First-principles data

- Si3Ge:Sb (P-4m2, [Sb] = 3.8×10²⁰ cm⁻³, 3.12% of Ge sites), atomically ordered alloy, neutral dopants on a regular lattice, r2SCAN cell of the dopant-free crystal: DFT (r2SCAN) (remark: not checked against measurements) spin–orbit coupling (SOC) contribution to the Fermi level position above the conduction band bottom for rigid-band filling of the pure host to the same electron density -0.001 eV